DFT results

Task: estimate the OFR2 result for Mg3BN3 [P4/mmm].
Answer: calculated widest gap near the Fermi level 0.302 eV and calculated gap between filled and empty levels 0.302 eV

Q: What does DFT-HSE06 give for chalcopyrite AlCuS2?
A: The calculated widest gap near the Fermi level is 3.180 eV and the calculated gap between filled and empty levels is 3.180 eV.
When it is measured, the band gap is 3.49 eV (chalcopyrite, direct).

Task: estimate the DFT-HSE06 result for AlLaGeO5 [C2/c].
Answer: calculated widest gap near the Fermi level 5.532 eV and calculated gap between filled and empty levels 5.532 eV

Q: What does DFT-PBEsol give for a neutral H_i center in Ga3InP2As2 [Pmm2] (32 atoms/cell)?
A: The calculated widest gap near the Fermi level is 0.554 eV and the calculated gap between filled and empty levels is 0.000 eV.